Simulation summary

According to DFT-HSE06, an As dangling bond (backed by one As, one Ga and one In) with added O near the interface of Al₂O₃ on As-terminated In₀.₅Ga₀.₅As(001) (in the In₀.₅Ga₀.₅As, 0.9 Å away from interface 1 with Al₂O₃, top (001) face, arsenic termination) (remark: one site in one model; the site was built around H, so may be tight; a lower structure may be missing; the passivant also bonds to other atoms; not checked against measurements) has a passivation reaction energy relative to O₂ molecules, with the Fermi level at In₀.₅Ga₀.₅As midgap (negative if exothermic) of -2.74 eV and a passivation reaction energy (negative if exothermic) from H2O, releasing H2 (Fermi level at mid-gap of In0.5Ga0.5As) of -0.13 eV.